DFT results

## Ga<sub>3</sub>AuSc<sub>4</sub> [P4/mmm, No. 123]
OFR2 results
near-Fermi-level density of states (DOS, window half-width ≈ 0.4 eV): 0.650 states/eV per atom

## Rh<sub>2</sub>Yb [Fd-3m, No. 227], neutral Rh vacancy defect (Vac<sub>Rh</sub>), 24-atom simulation cell
PBEsol results
remark: doubtful
near-Fermi-level density of states (DOS, window half-width ≈ 0.4 eV): 4.747 states/eV per atom
total spin moment per cell: 2.332 Bohr magnetons

## ZrHfSi<sub>2</sub> [Amm2, No. 38], As replacing Si (As<sub>Si</sub>) (next to 4 Hf, 2 Si and 3 Zr), site fraction 1/12
r2SCAN results
near-Fermi-level density of states (DOS, window half-width ≈ 0.4 eV): 0.353 states/eV per atom

## Al<sub>2</sub>ScP<sub>3</sub> [P-6m2, No. 187]
LAK results
near-Fermi-level density of states (DOS, window half-width ≈ 0.4 eV): 0.133 states/eV per atom

## PtIr [P4/nmm, No. 129], neutral Ir vacancy defect (Vac<sub>Ir</sub>), 32-atom simulation cell
PBEsol results
near-Fermi-level density of states (DOS, window half-width ≈ 0.4 eV): 1.085 states/eV per atom

## Pd<sub>2</sub>AsSe [P2<sub>1</sub>/c, No. 14]
HSE06 results
near-Fermi-level density of states (DOS, window half-width ≈ 0.4 eV): 0.363 states/eV per atom

## Nb<sub>4</sub>Ba<sub>5</sub>LiO<sub>15</sub> [R-3m, No. 166], neutral O vacancy defect (Vac<sub>O</sub>) (site 1 of 3), 25-atom simulation cell
HSE06 results
near-Fermi-level density of states (DOS, window half-width ≈ 0.4 eV): 0.226 states/eV per atom

## Zn<sub>2</sub>Rh<sub>4</sub>TiGe [P4/mmm, No. 123], neutral Zn vacancy defect (Vac<sub>Zn</sub>) (site 1 of 2), 32-atom simulation cell
HSE06 results
near-Fermi-level density of states (DOS, window half-width ≈ 0.4 eV): 0.174 states/eV per atom